ZnCu3Sr2Sb4 [P-4m2] by r²SCAN => calculated band-gap energy 0.00 eV